Computed values

MoO2I2 adsorbed on Mo(321) already carrying 12.6 NH adsorbates per square nanometre, surface cell area 1.11 nm² by r2SCAN+rVV10//rev-vdW-DF2 (remark: the same calculation in rev-vdW-DF2 missed its lab check on clean surfaces; it may split as it lands; the clean surface was searched harder than the layer) → change in adsorption energy from the clean surface (positive if weaker) 3.17 eV
Ru(cymene)(chd) adsorbed on Ru(0001) precovered with 7.5 O per nm², 1.59 nm² cell, chd: 1,3-cyclohexadiene, cymene: p-cymene by RPBE//rev-vdW-DF2 (remark: the same calculation in rev-vdW-DF2 missed its lab check on clean surfaces; includes a transfer of charge that depends on the cell, and is probably overstated; it binds differently on the clean surface) → change in adsorption energy from the clean surface (positive if weaker) -0.97 eV
CH3CH2O(ad) on a Rh(111) slab preloaded with 1.9 acac ligands per nm², 1.57 nm² cell, acac: acetylacetonate by RPBE//rev-vdW-DF2 (remark: the same calculation in rev-vdW-DF2 missed its lab check on clean surfaces; the clean surface's cell may differ in width) → change in adsorption energy from the clean surface (positive if weaker) 0.46 eV